Computed values

Pb15Zr16VO48 (#1) by DFT-r2SCAN → bulk modulus K 111 GPa
ZnIn2SnSb4 (#82) by r²SCAN+rVV10 → bulk modulus K 48 GPa
Li2SnI6 (#162) by r²SCAN+rVV10 → bulk modulus K 13 GPa
AgInGeS4 (#82) by r²SCAN+rVV10 → bulk modulus K 39 GPa
CaMn4O8 (#2) by DFT-r2SCAN → bulk modulus K 96 GPa
ScZrTe4 (#10) by r²SCAN+D4 → bulk modulus K 28 GPa
Ca2Cu2Sn3 (Cmcm) by r²SCAN+rVV10 → bulk modulus K 62 GPa
Zr2GeAsTe2 (P-4m2) by DFT-PBEsol → bulk modulus K 99 GPa
Ag2SiTe3 (#44) by r²SCAN+rVV10 → bulk modulus K 47 GPa
α-CoSn3 by DFT (LDA) → bulk modulus K 94 GPa
Cu2GeSeS2 (#9) by DFT-r2SCAN → bulk modulus K 77 GPa
Ba2InO3I (#129) by DFT-r2SCAN → bulk modulus K 32 GPa